Calculated properties

- PF<sub>2</sub>* → PF* + F* on Rh(100): rev-vdW-DF2 r(F···P) of the scissile bond in the transition structure 2.14 angstrom, transition-state imaginary-mode wavenumber with immobile slab atoms, sign dropped 175 cm⁻¹, net Bader charge of the adsorbate at the transition state -0.30 e, ΔZPE‡ (forward) -0.02 eV